1. non-crystalline InGaZnO$_4$ formed by cooling at 3 kelvin per picosecond, Zn atom (bonded to 3 O and 1 H; to 4 O without the defect; 1.97 Å from the defect) at an O vacancy holding two H (charge +2; as one H on metal and a hydroxyl; the missing O was bonded to 2 In, 1 Ga and 1 Zn; nearest metals Ga at 1.9 Å, Zn at 2.1 Å, In at 2.3 Å, In at 2.5 Å and Zn at 3.3 Å): LAK on r²SCAN geometries (remark: such values missed their lab check; a learned potential made the glass) quadrupole coupling C_Q of ⁶⁷Zn -38.4 MHz
2. non-crystalline Ga-Zn oxide of metal composition Ga:Zn = 1:5, Zn atom (bonded to 4 O at 1.93 to 2.04 Å) (the lower in coupling of 2 such), pristine structure from quench run 2: LAK on r²SCAN geometries (remark: such values missed their lab check; a learned potential made the glass) quadrupole coupling C_Q of ⁶⁷Zn 9.6 MHz
3. non-crystalline In-Zn oxide of metal composition In:Zn = 1:3, Zn atom (bonded to 4 O at 1.92 to 2.03 Å), pristine structure from quench run 4: HSE06 on r²SCAN geometries (remark: such values missed their lab check; a learned potential made the glass) quadrupole coupling C_Q of ⁶⁷Zn -14.6 MHz
4. amorphous indium gallium zinc oxide with an atomic ratio of In:Ga:Zn = 1:3:6, Zn atom (bonded to 5 O; 3.70 Å from the defect) at interstitial H (charge -1; as a hydroxyl; nearest metals Zn at 2.4 Å, Zn at 2.4 Å, Zn at 2.6 Å, Zn at 2.7 Å and In at 2.7 Å): LAK on r²SCAN geometries (remark: such values missed their lab check; a learned potential made the glass; it may ionize in a larger cell; metals trap two of the electrons, and in HSE06 such forms are almost never as stable as charge +1) quadrupole coupling C_Q of ⁶⁷Zn 9.7 MHz
5. amorphous indium gallium zinc oxide with an atomic ratio of In:Ga:Zn = 1:2:1, Zn atom (bonded to 4 O; to 5 O without the defect; 1.99 Å from the defect) at an O vacancy holding two H (charge +2; as one H on metal and a hydroxyl; the missing O was bonded to 2 In, 1 Ga and 1 Zn; nearest metals Zn at 2.0 Å, Ga at 2.1 Å, In at 2.5 Å, In at 2.9 Å and Ga at 3.2 Å): LAK on r²SCAN geometries (remark: such values missed their lab check; a learned potential made the glass) quadrupole coupling C_Q of ⁶⁷Zn -14.6 MHz
6. non-crystalline In-Zn oxide of metal composition In:Zn = 1:5, Zn atom (bonded to 4 O; 3.27 Å from the defect) at an O vacancy (charge +2; the missing O was bonded to 4 Zn; nearest metals Zn at 1.9 Å, Zn at 2.3 Å, Zn at 2.3 Å, Zn at 2.6 Å and Zn at 3.1 Å): HSE06 on r²SCAN geometries (remark: such values missed their lab check; a learned potential made the glass) quadrupole coupling C_Q of ⁶⁷Zn -16.5 MHz
7. amorphous In-Ga-Zn oxide (In:Ga:Zn = 1:1:2), Zn atom (bonded to 4 O; 3.53 Å from the defect) at an O vacancy holding one H (charge +1; as H on metal; the missing O was bonded to 1 Ga and 2 Zn; nearest metals Ga at 1.8 Å, Zn at 2.0 Å, Zn at 2.5 Å, Zn at 3.5 Å and Zn at 3.7 Å): HSE06 on r²SCAN geometries (remark: such values missed their lab check; a learned potential made the glass; the sign means little, as η is near 1) quadrupole coupling C_Q of ⁶⁷Zn 25.0 MHz
8. amorphous In-Zn oxide (In:Zn = 2:1), Zn atom (neighbours O at 1.91, 1.96, 2.04 and 2.06 Å; nearest metal In at 3.02 Å; 2.45 Å from the defect) at interstitial H (charge +1; as a hydroxyl; nearest metals Zn at 2.4 Å, Zn at 2.5 Å, In at 2.6 Å, In at 2.7 Å and In at 2.9 Å): r2SCAN meta-GGA (remark: such values missed their lab check; a learned potential made the glass; the sign means little, as η is near 1) quadrupole coupling C_Q of ⁶⁷Zn -16.2 MHz, field-gradient asymmetry η 0.98
9. amorphous indium gallium zinc oxide with an atomic ratio of In:Ga:Zn = 2:1:1, Zn atom (bonded to 4 O at 1.89 to 2.13 Å), pristine structure from quench run 2: LAK on r²SCAN geometries (remark: such values missed their lab check; a learned potential made the glass) quadrupole coupling C_Q of ⁶⁷Zn 29.7 MHz
10. amorphous In-Ga-Zn oxide (In:Ga:Zn = 1:3:2), Zn atom (bonded to 4 O at 1.89 to 2.06 Å), defect-free, quenched sample 2: r²SCAN with semicore states (remark: such values missed their lab check; a learned potential made the glass) quadrupole coupling C_Q of ⁶⁷Zn -20.5 MHz
11. amorphous indium gallium zinc oxide with an atomic ratio of In:Ga:Zn = 3:2:1, Zn atom (bonded to 4 O at 1.92 to 2.16 Å), pristine structure from quench run 1: LAK on r²SCAN geometries (remark: such values missed their lab check; a learned potential made the glass) quadrupole coupling C_Q of ⁶⁷Zn 33.6 MHz
12. amorphous indium gallium zinc oxide with an atomic ratio of In:Ga:Zn = 5:1:6, Zn atom (neighbours O at 1.94, 1.96, 1.98 and 2.06 Å; nearest metal Zn at 2.92 Å; 2.43 Å from the defect) at interstitial H (charge +1; as a hydroxyl; nearest metals Zn at 2.4 Å, Zn at 2.5 Å, In at 2.5 Å, Zn at 2.5 Å and Ga at 2.6 Å): LAK on r²SCAN geometries (remark: such values missed their lab check; a learned potential made the glass; the sign means little, as η is near 1) quadrupole coupling C_Q of ⁶⁷Zn -15.5 MHz, field-gradient asymmetry η 0.99
13. amorphous indium gallium zinc oxide with an atomic ratio of In:Ga:Zn = 2:1:2, Zn atom (bonded to 4 O; 3.13 Å from the defect) at interstitial H (charge -1; as H on metal; nearest metals In at 1.9 Å, In at 2.0 Å, Zn at 3.1 Å, Zn at 3.2 Å and In at 3.3 Å): HSE06 on r²SCAN geometries (remark: such values missed their lab check; a learned potential made the glass; the structure isn't a minimum in HSE06; usually not the lowest form at this charge) quadrupole coupling C_Q of ⁶⁷Zn -21.5 MHz
14. amorphous Ga-Zn oxide (Ga:Zn = 1:1), Zn atom (bonded to 4 O at 1.90 to 2.08 Å), defect-free, quenched sample 2: HSE06 on r²SCAN geometries (remark: such values missed their lab check; a learned potential made the glass; the sign means little, as η is near 1) quadrupole coupling C_Q of ⁶⁷Zn -25.0 MHz